Simulation summary

LuKTe2 in I4/mcm; PBEsol; volume: 34.6 A^3/atom
Ag1 Cd2 Sr1 in P4/mmm; r²SCAN+D3(BJ) (remark: doubtful: it includes the strain energy of another functional's geometry); formation energy from the elements: -0.17 eV per atom